G0W0@ωB97X-D3(BJ)//ωB97X-D3(BJ) run on gaseous SeEtCl, name: chloro(ethyl)selenium finished: binding energy of occupied level 7 (counted from the highest, with levels of like energy grouped) = 14.1 eV, binding energy of occupied level 8 (counted from the highest, with levels of like energy grouped) = 15.3 eV, binding energy of occupied level 9 (counted from the highest, with levels of like energy grouped) = 16.3 eV, binding energy of occupied level 10 (counted from the highest, with levels of like energy grouped) = 19.9 eV